Crystal	Space group	Case	Theory	Remark	Result
GeSSe	#156	-1% uniaxial strain parallel to [11-20]	PBE+D3(BJ)	-	mean transverse strain 0.281 %
SrY2CoO5	#71	-2.4% (001) biaxial strain	PBEsol	doubtful: the k-mesh, or the interpolation on it, may be too coarse	largest spin moment on one atom 1.669 μB